DFT results

We ran r2SCAN on HSE06 geometries on a defect pair of a vacancy and a fluorine interstitial defect in diamond-cubic germanium [#227] (at the measured lattice, charge -2, spin 1/2, about C1 symmetry, nucleus: Ge with 4 Ge at 2.46 to 2.49 Å, 4.26 Å from the atom with the most spin) (remark: probably depends on the cell's size; sensitive to the k-mesh; the isotropic part lacks core polarization) and found that its ⁷³Ge Fermi contact hyperfine interaction is -11.8 MHz and its uniaxial part (A∥ − A_iso)/2 of the Ge-73 hyperfine tensor is -1.98 MHz.
We ran PBEsol on HSE06 geometries on a defect pair of a vacant silicon site and a hydrogen interstitial defect in zinc-blende GeSi [#216] (an ordered alloy, charge -1, spin 1, about C3v symmetry, nucleus: Ge with 4 Si at 2.40 Å, 4.06 Å from the atom with the most spin, mean of 3 alike) (remark: the isotropic part lacks core polarization) and found that its ⁷³Ge Fermi contact hyperfine interaction is -3.61 MHz and its uniaxial part (A∥ − A_iso)/2 of the Ge-73 hyperfine tensor is -0.69 MHz.
We ran HSE on a defect pair of an arsenic-for-silicon substitution and a germanium-for-silicon substitution in alpha-quartz silicon dioxide [#154] (charge 0, spin 1/2, about C1 symmetry, nucleus: Ge with 4 O at 1.71 to 1.75 Å, part of the defect, 3.0 Å from the atom with the most spin) (remark: this charge is never the stable one; the isotropic part lacks core polarization) and found that its ⁷³Ge Fermi contact hyperfine interaction is 9.00 MHz and its uniaxial part (A∥ − A_iso)/2 of the Ge-73 hyperfine tensor is 0.33 MHz.
When a germanium-vacancy complex in diamond cubic silicon (charge -1, spin 3/2, about C3v symmetry, nucleus: Ge with 3 Si at 2.44 Å, part of the defect, 3.43 Å from the atom with the most spin) is calculated with r2SCAN on HSE06 geometries (remark: the ground state is unsure; the isotropic part lacks core polarization), the ⁷³Ge Fermi contact hyperfine interaction is -91.6 MHz and the uniaxial part (A∥ − A_iso)/2 of the Ge-73 hyperfine tensor is -3.72 MHz.
When a vacant germanium site in rutile germanium oxide (charge -3, spin 1/2, about C1 symmetry, nucleus: Ge with 6 O at 1.76 to 1.98 Å, 4.33 Å from the atom with the most spin) is calculated with HSE (remark: the isotropic part lacks core polarization), the ⁷³Ge Fermi contact hyperfine interaction is 1.20 MHz and the uniaxial part (A∥ − A_iso)/2 of the Ge-73 hyperfine tensor is 0.01 MHz.
When Ge on N's site in β-Si3N4 [P63/m] (charge +2, spin 1/2, on the N site with 3 Si at a mean 1.73 Å, about C1 symmetry, nucleus: Ge with 1 N at 2.07 Å and 3 Si at 2.23 to 2.35 Å, part of the defect and with the most spin) is calculated with r2SCAN on HSE06 geometries (remark: this charge is never the stable one; the isotropic part lacks core polarization), the ⁷³Ge Fermi contact hyperfine interaction is 22.7 MHz and the uniaxial part (A∥ − A_iso)/2 of the Ge-73 hyperfine tensor is -26.3 MHz.
We ran PBEsol on HSE06 geometries on a germanium-for-zirconium substitution in monoclinic zirconium oxide [#14] (charge -1, spin 1/2, about C1 symmetry, nucleus: Ge with 3 O at 1.84 to 1.87 Å, part of the defect and with the most spin) (remark: this charge is never the stable one; the isotropic part lacks core polarization) and found that its ⁷³Ge Fermi contact hyperfine interaction is -949 MHz and its uniaxial part (A∥ − A_iso)/2 of the Ge-73 hyperfine tensor is -12.9 MHz.